Calculated properties

According to r²SCAN+rVV10, monoclinic In$_4$GaS$_6$ (Cc) has an average Bader charge of In of 1.08 e, an average Bader charge of Ga of 1.31 e and an average Bader charge of S of -0.93 e. At the r2SCAN level, orthorhombic Ni$_2$CuSn (Pmmn) shows an abs(C$_Q$) for Cu of 4.99 MHz, a highest-frequency Cu NQR line of 2.51 MHz, a Sn-site V$_{zz}$ of 2.22 ×10²¹ V/m² and an EFG asymmetry (Sn) of 0.13. According to r²SCAN shifted to the HSE06 gap, hexagonal Na$_3$As (P6$_3$/mmc) has a computed absorption threshold measured from the band-gap energy of 0.07 eV, a direct absorption onset at α = 10 μm⁻¹ of 2.26 eV, a direct optical absorption coefficient α at λ = 589 nm of 8.9 per μm and an ideal solar conversion efficiency of a 0.5 micron thick PV cell without phonon-assisted absorption of 23.0 %. At the r2SCAN level, trigonal SrCaZn$_2$Sn$_2$ (P$\bar{3}$m1) shows an interband contribution to ε$_2$ at 3 eV of 11 and an interband contribution to ε$_2$ at 5 eV of 5.6.